crystal	method	remark	density of the dielectric [g cm⁻³]	insulator ε$_∞$
amorphous Al1O1.29N0.14 on InP	DFT-r2SCAN	a learned potential made the glass; this method failed its lab check	3.122	2.936